DFT results

Task: estimate the the Bethe-Salpeter equation for an X-ray absorption spectrum (on r²SCAN's bands) result for monoclinic bismuth indium sulfide (BiIn3S4) (Cc, no. 9) (remark: at one of S's 4 sites).
Answer: cross-section at the first peak of the S K edge by the Bethe-Salpeter equation 0.29 Mb

Q: What does the Bethe-Salpeter equation for an X-ray absorption spectrum (on r²SCAN's bands) give for pavonite (AgBi3S5) (remark: at one of S's 5 sites)?
A: The cross-section at the first peak of the S K edge by the Bethe-Salpeter equation is 0.31 Mb.

Q: What does the Bethe-Salpeter equation for an X-ray absorption spectrum (on r²SCAN's bands) give for tetragonal BiOS (I4/mmm, no. 139)?
A: The cross-section at the first peak of the S K edge by the Bethe-Salpeter equation is 0.31 Mb.